1. indium gallium aluminum phosphide In₃GaAlP₅ (R3m, rhombohedral), (112̄0) slab, 6.1 Å thick: PBEsol surface energy 0.78 J/m²
2. In5 P3 Sb2(100) slab (Imm2, orthorhombic), 6.5 Å thick: PBEsol surface energy 0.58 J/m²
3. cobalt nickel silicide CoNiSi₄ (C2/m, monoclinic), (001) slab, 12.9 Å thick: r²SCAN surface energy 1.99 J/m²
4. Cs1 F4 H2 K1(100) slab (I422, tetragonal), 11.9 Å thick: PBEsol (remark: doubtful: the cells may differ in a second way, such as a distortion that only some of them made, so their differences needn't come from the stated change) surface energy 0.10 J/m²
5. PtNiAl₂ intermetallic (Pmn2₁, orthorhombic), (100) slab, 6.2 Å thick: PBE surface energy 1.59 J/m²
6. zirconium titanium oxide ZrTiO₄ (P2₁2₁2, orthorhombic), (010) slab, 10.3 Å thick: PBE+D2 (remark: doubtful: it includes the strain energy of another functional's geometry) surface energy 1.33 J/m²
7. HfTi2Fe (P4/mmm), (110) surface, 8.4 Å film: PET-OMat-S (machine-learned potential) surface energy 1.57 J/m²
8. PbHfS3 (Pnma), (010) surface, 3.8 Å film: PBE surface energy 0.27 J/m²
9. LiCuCl2 (P3m1), (11-20) surface, 3.9 Å film: PBE surface energy 0.10 J/m²
10. Pb2SeTe (R-3m), (11-20) surface, 6.7 Å film: LAK (remark: doubtful: it includes the strain energy of another functional's geometry) surface energy 0.45 J/m²
11. GeSiO4 (Cmmm), (010) surface, 15.3 Å film: PBE+D3 (remark: doubtful: it includes the strain energy of another functional's geometry) surface energy 1.28 J/m²
12. alpha-quartz SiO₂(0001) slab (P3₂21, trigonal), 7.3 Å thick: SevenNet-l3i5 (machine-learned potential) surface energy 2.19 J/m² [observed: SiO2 (quartz, P3121): mean surface energy 0.78 J/m² (powder)]
13. Ge1 Mo1 Si1(010) slab (Fdd2, orthorhombic), 11.0 Å thick: LDA (remark: doubtful: it includes the strain energy of another functional's geometry) surface energy 1.77 J/m²
14. indium gallium aluminum phosphide In₂Ga₂AlP₅ (R3m, rhombohedral), (112̄0) slab, 4.0 Å thick: LDA (remark: doubtful: it includes the strain energy of another functional's geometry) surface energy 0.71 J/m²
15. hexagonal BaCl₂(101̄0) slab, 20.7 Å thick: r²SCAN surface energy 0.32 J/m²
16. Na4 S1 Se1(101) slab (P4/mmm, tetragonal), 11.5 Å thick: AM05 surface energy 0.24 J/m²